Simulation summary

DFT-HSE06 run on cubic ZrMn4In [F-43m], parallel magnetic moments finished: DOS near E_F (about ±0.2 eV) = 0.339 states/eV per atom, spin polarisation near the Fermi level = 37.54 %, highest spin magnetic moment among all atomic sites = 3.480 Bohr magnetons
rMS-RPBEl run on trigonal In3AlN3As [P3m1] finished: DOS near E_F (about ±0.2 eV) = 0.156 states/eV per atom